Calculated properties

Formula  Symmetry  Method  Mean distance d_avg of the 4 nearest atoms from the Cr site [Å]
RuCrBr6  C2/m  r2SCAN+rVV10  2.504
CrFe3N4  Pc  DFT (PBEsol)  1.829